[GGA-PBE] Ga7As4Sb3 (space group R3), nitrogen on the arsenic site (site 2 of 2), on 1 of 8 sublattice sites: substitution energy E_sub = 1.31 eV
[r²SCAN] NbSiC2 (space group P3m1), nitrogen on the carbon site (site 5 of 6), on 1 of 18 sublattice sites: substitution energy E_sub = -1.29 eV
[r²SCAN] ReWO6 (space group Pmma), chlorine on the oxygen site (site 5 of 5), on 1 of 24 sublattice sites (remark: doubtful: it includes the strain energy of another functional's geometry): substitution energy E_sub = 1.71 eV
[r²SCAN] NbZr2C2N (space group P-3m1), tungsten on the niobium site, on 1 of 4 sublattice sites: substitution energy E_sub = 1.53 eV
[LDA] Zr6CN3 (space group R3), S substituting for N (site 1 of 3), 1 in 9 (remark: doubtful: it includes the strain energy of another functional's geometry): substitution energy E_sub = 1.23 eV
[GGA-PBEsol] TaTiC2 (space group R-3m), niobium on the tantalum site, on 1 of 7 sublattice sites: substitution energy E_sub = 0.18 eV
[MACE-MPA-0 (machine-learned potential)] ordered In0.4Al0.6P0.8As0.2 (space group R3m), germanium on the indium site (next to 4 P), on 1 of 8 sublattice sites: substitution energy E_sub = 0.85 eV
[GGA-PBE] InSe (space group Pnnm), Pb substituting for In, 1 in 16 (remark: doubtful: it includes the strain energy of another functional's geometry): substitution energy E_sub = 0.46 eV
[GGA-PBEsol] WGeSi (space group I4mm), arsenic on the silicon site, on 1 of 9 sublattice sites: substitution energy E_sub = 0.94 eV
[PET-MAD-S 1.6 (machine-learned potential)] NiPdSi (space group Cm), germanium on the silicon site (next to 4 Ni and 5 Pd), on 1 of 9 sublattice sites: substitution energy E_sub = 0.81 eV
[GGA-PBE] CuOs2LiO6 (space group R32), tin on the copper site, on 1 of 4 sublattice sites (remark: doubtful): substitution energy E_sub = -0.60 eV
[r2SCAN+D3(BJ)] ordered WS1.25Te0.75 (space group Cm), tantalum on the tungsten site (next to 5 S and 1 Te), on 1 of 8 sublattice sites: substitution energy E_sub = -1.12 eV
[GGA-PBE] 8H-ZnS (space group P63mc), chlorine on the sulfur site (site 1 of 4), on 1 of 24 sublattice sites: substitution energy E_sub = 1.57 eV
[r²SCAN] WVN2 (space group Pmm2), titanium on the vanadium site, on 1 of 8 sublattice sites: substitution energy E_sub = -1.45 eV
[GGA-PBEsol] Sc4YN5 (space group R-3m), carbon on the nitrogen site (site 2 of 3), on 1 of 15 sublattice sites (remark: doubtful): substitution energy E_sub = 4.15 eV
[MACE-MPA-0 (machine-learned potential)] PdPtSi (space group I-4m2), cobalt on the platinum site, on 1 of 8 sublattice sites: substitution energy E_sub = 1.11 eV